| Crystal | Symmetry | System | Method | Work function Φ [eV] |
|---|---|---|---|---|
| HfNbN2(11-20) surface | P-3m1 | film thickness 6.0 Å | r2SCAN | 4.07 |
| VS2 | P63/mmc | sheet, 4 layers | PBE+D3(BJ) | 5.96 |
| TiPtSi(0 1 0) surface | Pnma | film thickness 3.8 Å | PW91 | 4.48 |
| YTaSi2(0 1 0) surface | Pmc21 | film thickness 10.6 Å | r2SCAN | 3.23 |
| NiCu | - | (101)-cut slab, approx. thickness: 8 Å, orientation: {111} (parent cubic basis), substitution: Ag for outermost Cu | RPBE | 4.44 |
| NbReSi4 | C2/m | (100) surface, 7.9 Å film | PBEsol | 4.83 |
| TiNbO4(1 0 0) surface | Cmmm | film thickness 6.6 Å | PBEsol | 4.69 |
| pilsenite (Bi4Te3) | - | (11-20)-oriented surface, film thickness 11.1 Å | PBE+D3 | 4.18 |
| HfNbCN(11-20) surface | R3m | film thickness 9.6 Å | PBE | 3.34 |
| GaAl5 | C2/m | (100) surface, 18.1 Å film | PBE | 4.04 |
| ScPdZn(1 0 0) surface | Cmcm | film thickness 6.4 Å | r2SCAN | 3.92 |
| ordered W0.5Mo0.5Si2(0 1 0) surface | Cmmm | film thickness 11.8 Å | PBE | 4.47 |